bcc Fe, substitutional Al impurity (Al_{Fe}); PBEsol (remark: the same calculation in RPBE missed its lab check); relaxation volume: 1.5 Å³; slope of the formation energy with tensile biaxial strain in the (110) plane: -26 meV/%; slope of the formation energy with tensile strain under uniaxial stress along [100]: -6 meV/%